## In$_{3}$Ga$_{4}$NAs$_{6}$ (Cm, no. 8)
GGA-PBEsol results
V/N: 22.9 Å³ per atom

## LiTlTe2 (I-42d)
PET-MAD-S 1.6 (machine-learned potential) results
V/N: 34.0 Å³ per atom